## Ge4SeS3 (P-1, no. 2), Re atom occupying a Ge lattice site, ordered alloy, host site 2i (neighbors: 2 × S, 1 × Se, ⟨d⟩ = 2.48 Å)
DD-RSH-CAM results
distance between Re and its nearest neighbor S in the +1 charge state: 2.37 Å
displacement of Re from the lattice site in charge state +1: 0.81 Å
distance between Re and its nearest neighbor S in the 0 charge state: 2.37 Å
displacement of Re from the lattice site in charge state 0: 0.89 Å
distance between Re and its nearest neighbor S in the -1 charge state: 2.35 Å
displacement of Re from the lattice site in charge state -1: 0.89 Å